Calculated properties

crystal & space group & case & functional & formation energy [eV] \\
\hline
NaCd₂GaO₄ & I4̄2m & neutral V_Na center, 40-atom cell, from the pure elements & r2SCAN+D3(BJ) & 4.64 \\